Computed values

Ag in place of one Mo atom 2.3 Å below the stepped Mo(321) surface was studied in BEEF-vdW on rescaled rev-vdW-DF2 geometries (remark: the same calculation in rev-vdW-DF2 missed its lab check on pure metals), where its reaction energy ΔE for host + Ag(s) → Ag-substituted host + Mo(s) equals 2.26 eV and its segregation energy relative to the equivalent site 4.0 Å below the surface (negative if this site is favored) equals 0.28 eV. Within BEEF-vdW on rescaled rev-vdW-DF2 geometries, Mg in place of one Mo atom 1.1 Å below the Si-terminated tetragonal MoSi2(112) surface (Mg relaxes off the site) (remark: the same calculation in rev-vdW-DF2 missed its lab check on pure metals) is found to have a reaction energy ΔE for host + Mg(s) → Mg-substituted host + Mo(s) of 2.47 eV and a segregation energy relative to the equivalent site 5.0 Å below the surface (negative if this site is favored) of -0.55 eV. Within RPBE on rescaled rev-vdW-DF2 geometries, Mn in place of one Ir atom 2.2 Å below the Ir(111) surface (remark: the same calculation in rev-vdW-DF2 missed its lab check on pure metals) is found to have a formation energy of substitutional Mn with respect to an isolated Mn atom and elemental solid Ir of -4.26 eV and a segregation energy relative to the equivalent site 4.4 Å below the surface (negative if this site is favored) of -0.34 eV.